First-principles data

Formula  Case  Method  Remark  Highest harmonic eigenfrequency of the guest with the glass immobilised [cm^-1]  2nd highest harmonic frequency from the guest-only partial Hessian [cm^-1]
densified amorphous SiO2  one He atom, at one cell's bottleneck, in a ring of 6 Si and 6 O atoms, centred 1.85 Å from the nearest atom of the undisturbed glass, closest contact He to O 2.13 Å, at the transition state  r²SCAN+rVV10  the glass is a bond-switching model  630  500